missing O atom with S added, near the boundary of amorphous Al2O3 on amorphous InGaZn4O7, 0.1 Å deep in a-Al2O3, measured from interface 1 by HISS (remark: one site in one model; a metastable level in HSE06; includes a wider rearrangement of the stack; the same calculation in HSE06 missed its lab check) → transition level above valence band of amorphous InGaZn4O7 (+1/0) 1.23 eV
missing O atom with N added, near the boundary of amorphous HfO2 on amorphous InGaZn4O7, 0.9 Å deep in a-InGaZn4O7, measured from interface 2 by HISS (remark: one site in one model; a metastable level in HSE06; the glass itself may hold the carrier; includes a wider rearrangement of the stack; the same calculation in HSE06 missed its lab check) → transition level above valence band of amorphous InGaZn4O7 (+4/+3) 3.13 eV, transition level above valence band of amorphous InGaZn4O7 (+2/+1) 2.94 eV, transition level above valence band of amorphous InGaZn4O7 (+1/0) 2.80 eV